rock-salt thorium nitride (space group Fm-3m), bromine substituting for nitrogen (Br$_\text{N}$), 1 out of 16 by MACE-MPA-0 (machine-learned potential) => substitution energy 3.41 eV
(100) platinum digermanide surface (space group Pnnm), film 8.6 angstroms in thickness by PBE => vacuum work function 4.78 eV
FeCoNi2B4 (space group Pm), Mn substituting for Fe, 1 in 4 by MACE-MPA-0 (machine-learned potential) => substitution energy -0.14 eV
Mg2CdZnTe4 (space group P3m1), neutral Zn-on-Cd antisite, 32-atom cell by PBE => mean outward NN displacement Δr around the defect -0.136 angstrom, maximum host-atom displacement 0.140 angstrom
platinum disulphide (space group P-3m1), 2D form, thickness of 3 layers by HSE06 => calculated lowest direct bandgap 1.753 eV
Li2AlGaI8 (space group I-42m) by PET-OMAD-S (machine-learned potential) (remark: doubtful: it includes the strain energy of another functional's geometry) => formation energy per atom -0.71 eV per atom
Li3AgCl3Br (space group I4mm) by PBEsol => hole conductivity effective mass (directional harmonic mean) 1.323 m0
LiSbSe$_{2}$ (space group P2$_{1}$/m) by WC => calculated HOMO-LUMO energy gap ΔE$_{HL}$ 0.052 eV
Pt$_{2}$GeSi (space group Pmn2$_{1}$) by SevenNet-0 (machine-learned potential) => bulk modulus 136 GPa
(001) epsilon-iron monosilicide surface, film 8.8 angstroms in thickness by MACE-MPA-0 (machine-learned potential) => E$_{surf}$ 2.09 J/m2
BST 50/50 (space group Cm) by PBEsol => calculated widest gap in the density of states around E$_{F}$ 2.119 eV, calculated HOMO-LUMO energy gap ΔE$_{HL}$ 2.119 eV [experiment: Ba0.5Sr0.5TiO3 (alloy, Pm-3m): optical gap = 3.2 eV (film, spin-coated at 8000 rpm on Si(100), annealed 850 C, reflectance Tauc plot)]
In2Ga4N3As3 (space group Cm) by LDA => calculated HOMO-LUMO energy gap ΔE$_{HL}$ 0.000 eV
gallium monoselenide (space group P-6m2), neutral gallium vacancy (V$_\text{Ga}$) (site 1 of 2), Se-rich chemical potentials, 32 atoms per supercell, biaxial ε$_{∥}$ = -0.75% in (0001) by PET-OMat-S+D3(BJ) (machine-learned potential) => energy of formation 1.40 eV
Y$_{4}$P$_{2}$S$_{3}$ (space group P-6m2) by LDA => lattice constant a 8.061 angstrom, lattice parameter c 3.729 angstrom, density ρ 4.066 g/cc, average nearest-neighbor distance ⟨d$_{NN}$⟩ 2.673 angstrom, average distance between P and its 6 nearest neighbours 2.982 angstrom
InAlSb$_{2}$ (space group P-4m2) by B3LYP => calculated widest gap in the density of states around E$_{F}$ 1.917 eV, calculated HOMO-LUMO energy gap ΔE$_{HL}$ 1.917 eV
Mg$_{3}$Tm (space group Pm-3m) by PBE+U => magnetic moment 0.26 Bohr magnetons per atom
Li4AgCuSb2 (space group R3m), (11-20) surface, 11.5 Å film by r²SCAN+D4 => calculated lowest direct bandgap 0.411 eV
ScCu2InO4 (space group C2/m) by PBEsol (remark: doubtful) => average ε$_{∞}$ 5.711, directionally averaged long-wavelength refractive index 2.390
CdHgSSe (space group R3m) by r2SCAN (remark: doubtful: it includes the strain energy of another functional's geometry) => formation energy per atom -0.47 eV per atom
WSTe (space group R3m) by PBE+D3(BJ) => cell volume per atom 20.6 Å³/atom
(100) zircon-type yttrium vanadate surface, film 3.6 angstroms in thickness by PBE+U (remark: doubtful: it includes the strain energy of another functional's geometry) => E$_{surf}$ 0.60 J/m2
Ti$_{4}$VCN$_{4}$ (space group R3m) by PBE => formation energy per atom -1.43 eV per atom
(110) chromium disilicide surface (space group I4/mmm), film 10.9 angstroms in thickness by PBE (remark: doubtful) => E$_{surf}$ 2.00 J/m2
MnNiTi2O6 (space group R3), neutral Mn-on-Ni antisite, 40-atom cell, from the pure elements by PBE => energy of formation -1.64 eV